compound; symmetry; system; functional; strain energy [meV atom⁻¹]; stress along the uniaxial loading direction (positive for tension) [GPa]
Mg2Al2Te4Se; P-3m1, No. 164; ε = +1% along [1-100], all other strain components zero; PET-OMAD-S+D3(BJ) (machine-learned potential); 0.567; 0.694